{"formula": "Ag6SbF12", "sg": "R-3", "xc": "r²SCAN", "bulk modulus [GPa]": 46}